First-principles data

## amorphous ternary oxide containing gallium and zinc in a mole ratio of 2 to 1, O atom (neighbours Ga at 1.86 Å (which has 4 O), Ga at 1.98 Å (5 O), Ga at 2.00 Å (4 O), Ga at 2.14 Å (4 O); 3.1 Å from the defect) at an O vacancy (charge +1; the missing O was bonded to 2 Ga and 1 Zn; nearest metals Ga at 1.7 Å, Zn at 2.3 Å, Ga at 3.1 Å, Ga at 3.3 Å and Ga at 3.4 Å)
r2SCAN results
remark: a learned potential made the glass; it may ionize in a larger cell; this form is never the stable one in HSE06
local s spin magnetization inside the PAW sphere: 0.007 electrons
p spin population ρp inside the atom's PAW sphere: 0.040 electrons

## amorphous ternary oxide containing indium and gallium in a mole ratio of 1 to 5, Ga atom (neighbours O at 1.81, 1.88 and 2.00 Å; nearest metal Ga at 2.81 Å; 3.19 Å from the defect) with the most spin in its sphere at an O vacancy holding one H (charge 0; as H on metal; the missing O was bonded to 3 Ga; nearest metals Ga at 2.1 Å, Ga at 2.3 Å, Ga at 2.5 Å, Ga at 3.2 Å and In at 3.4 Å)
r2SCAN results
remark: a learned potential made the glass; this form is never the stable one in HSE06
local s spin magnetization inside the PAW sphere: 0.136 electrons
p spin population ρp inside the atom's PAW sphere: 0.113 electrons
local d spin magnetization in the PAW sphere: 0.004 electrons

## amorphous In-Ga-Zn oxide (In:Ga:Zn = 3:1:1), H atom (neighbours Zn at 1.62 Å (which has 3 O), In at 2.00 Å (5 O); nearest O at 2.62 and 2.86 Å) at an O vacancy holding one H (charge 0; as H on metal; the missing O was bonded to 2 In and 2 Zn; nearest metals Zn at 1.8 Å, In at 2.1 Å, Zn at 2.5 Å, In at 2.5 Å and Zn at 3.7 Å)
HSE06 on r2SCAN geometries results
remark: a learned potential made the glass; it may ionize in a larger cell; this form is never the stable one in HSE06
local s spin magnetization inside the PAW sphere: 0.005 electrons

## In-Ga-Zn oxide (amorphous, 2:1:2 metal atomic ratio), In atom (neighbours O at 2.16, 2.22, 2.27 and 2.30 Å; nearest metal In at 3.10 Å; 3.08 Å from the defect) with the most spin in its sphere at an O vacancy holding one H (charge 0; as H on metal; the missing O was bonded to 1 In and 3 Zn; nearest metals Zn at 1.8 Å, Zn at 2.3 Å, Zn at 2.3 Å, In at 3.1 Å and Zn at 3.6 Å)
r2SCAN results
remark: a learned potential made the glass; this form is never the stable one in HSE06
local s spin magnetization inside the PAW sphere: 0.175 electrons
p spin population ρp inside the atom's PAW sphere: 0.087 electrons
local d spin magnetization in the PAW sphere: -0.001 electrons

## amorphous ternary oxide containing gallium and zinc in a mole ratio of 1 to 5, O atom (neighbours Ga at 1.91 Å (which has 3 O), Zn at 1.92 Å (3 O), Zn at 2.04 Å (4 O), Zn at 2.33 Å (5 O); 3.12 Å from the defect) at an O vacancy holding one H (charge 0; as H on metal; the missing O was bonded to 1 Ga and 2 Zn; nearest metals Ga at 1.8 Å, Zn at 1.9 Å, Zn at 1.9 Å, Zn at 3.2 Å and Zn at 3.3 Å)
LAK on r2SCAN geometries results
remark: a learned potential made the glass; it may ionize in a larger cell; this form is never the stable one in HSE06
local s spin magnetization inside the PAW sphere: 0.010 electrons
p spin population ρp inside the atom's PAW sphere: 0.063 electrons

## amorphous InGaZnO4 with a low mass density of 5.24 g cm⁻³, Zn atom (neighbours O at 1.87, 1.88 and 1.90 Å; nearest metal Ga at 2.83 Å; 2.78 Å from the defect) at an O vacancy holding one H (charge 0; as H on metal; the missing O was bonded to 2 Ga and 1 Zn; nearest metals Ga at 2.1 Å, Ga at 2.5 Å, Zn at 2.7 Å, Ga at 3.4 Å and In at 3.4 Å)
HSE06 on r2SCAN geometries results
remark: a learned potential made the glass; this form is never the stable one in HSE06
local s spin magnetization inside the PAW sphere: -0.001 electrons
p spin population ρp inside the atom's PAW sphere: -0.001 electrons
local d spin magnetization in the PAW sphere: 0.001 electrons

## In-Ga-Zn oxide (amorphous, 2:3:1 metal atomic ratio), In atom (neighbours O at 2.09, 2.14, 2.15, 2.17 and 2.17 Å; nearest metal Zn at 3.09 Å; 6.31 Å from the defect) at an O vacancy holding one H (charge 0; as H on metal; the missing O was bonded to 1 In and 2 Ga; nearest metals Ga at 1.8 Å, Ga at 2.0 Å, In at 2.5 Å, In at 2.6 Å and Ga at 3.5 Å)
r2SCAN results
remark: a learned potential made the glass; it may ionize in a larger cell; this form is never the stable one in HSE06
local s spin magnetization inside the PAW sphere: 0.007 electrons
p spin population ρp inside the atom's PAW sphere: 0.001 electrons
local d spin magnetization in the PAW sphere: 0.000 electrons

## amorphous ternary oxide containing indium and zinc in a mole ratio of 5 to 1, In atom (neighbours O at 2.02, 2.05, 2.10 and 2.13 Å; H at 2.25 Å; nearest metal Zn at 2.97 Å; 2.25 Å from the defect) at an O vacancy with one H 2.5 Å away (charge 0; as H on metal; the missing O was bonded to 3 In and 1 Zn; the metals nearest to the vacant site are In at 2.0 Å, In at 2.4 Å, In at 2.5 Å, In at 2.5 Å and Zn at 3.7 Å)
r2SCAN results
remark: a learned potential made the glass; it may ionize in a larger cell; this form is never the stable one in HSE06
local s spin magnetization inside the PAW sphere: 0.002 electrons
p spin population ρp inside the atom's PAW sphere: 0.002 electrons
local d spin magnetization in the PAW sphere: 0.003 electrons

## In-Ga-Zn oxide (amorphous, 1:3:2 metal atomic ratio), H atom (neighbours In at 1.80 Å (which has 4 O), Zn at 2.13 Å (4 O); nearest O at 2.49 and 2.62 Å) at an O vacancy with one H 2.4 Å away (charge 0; as H on metal; the missing O was bonded to 2 In, 1 Ga and 1 Zn; the metals nearest to the vacant site are In at 2.0 Å, In at 2.1 Å, Ga at 2.2 Å, Zn at 2.5 Å and Zn at 3.6 Å)
LAK on r2SCAN geometries results
remark: a learned potential made the glass; this form is never the stable one in HSE06
local s spin magnetization inside the PAW sphere: 0.007 electrons

## amorphous ternary oxide containing gallium and zinc in a mole ratio of 5 to 1, Ga atom (neighbours O at 1.85, 1.89, 1.92, 1.93 and 2.14 Å; nearest metal Ga at 2.90 Å; 6.91 Å from the defect) at an O vacancy holding one H (charge 0; as H on metal; the missing O was bonded to 2 Ga and 1 Zn; nearest metals Ga at 1.6 Å, Zn at 2.1 Å, Ga at 2.8 Å, Ga at 3.1 Å and Ga at 3.2 Å)
r2SCAN results
remark: a learned potential made the glass; this form is never the stable one in HSE06
local s spin magnetization inside the PAW sphere: 0.006 electrons
p spin population ρp inside the atom's PAW sphere: 0.004 electrons
local d spin magnetization in the PAW sphere: 0.001 electrons

## amorphous ternary oxide containing indium and zinc in a mole ratio of 1 to 5, Zn atom (neighbours O at 1.97, 1.98 and 2.00 Å; nearest metal Zn at 2.81 Å; 1.9 Å from the defect) at an O vacancy with one H 2.0 Å away (charge 0; as H on metal; the missing O was bonded to 4 Zn; the metals nearest to the vacant site are Zn at 1.9 Å, Zn at 1.9 Å, Zn at 2.3 Å, Zn at 2.4 Å and Zn at 3.4 Å)
r2SCAN results
remark: a learned potential made the glass; it may ionize in a larger cell; this form is never the stable one in HSE06
local s spin magnetization inside the PAW sphere: 0.046 electrons
p spin population ρp inside the atom's PAW sphere: 0.042 electrons
local d spin magnetization in the PAW sphere: 0.004 electrons

## In-Ga-Zn oxide (amorphous, 3:2:1 metal atomic ratio), Ga atom (neighbours O at 1.92, 1.92, 1.93, 1.94 and 2.02 Å; nearest metal Zn at 3.11 Å; 4.55 Å from the defect) at an O vacancy with one H 2.8 Å away (charge 0; as H on metal; the missing O was bonded to 1 In, 1 Ga and 2 Zn; the metals nearest to the vacant site are Ga at 2.0 Å, In at 2.0 Å, Zn at 2.2 Å, Zn at 2.5 Å and In at 3.6 Å)
LAK on r2SCAN geometries results
remark: a learned potential made the glass; it may ionize in a larger cell; this form is never the stable one in HSE06
local s spin magnetization inside the PAW sphere: 0.005 electrons
p spin population ρp inside the atom's PAW sphere: 0.005 electrons
local d spin magnetization in the PAW sphere: 0.002 electrons